Computed values

Compound  Symmetry  Theory  Result
YMgRhSi2  C2/m  r²SCAN  CIELAB lightness 75; a* -2; b* value 1; C* value in CIELAB color space 2
Ca2Pd3Pt  R-3m, rhombohedral  r²SCAN  distance between nearest palladium atoms 2.71 angstrom; nearest-neighbour bond length d(Pd–Pt) 2.71 angstrom; nearest-neighbour bond length d(Ca–Pd) 3.17 angstrom
K2TlNpBr6  P21/c  r2SCAN+rVV10  calculated minimum direct band gap 1.90 eV; bandgap calculated with spin–orbit coupling (SOC) 1.70 eV
C4H12N2O8P2Zn2  P-1, triclinic  r2SCAN+rVV10  calculated minimum direct band gap 4.79 eV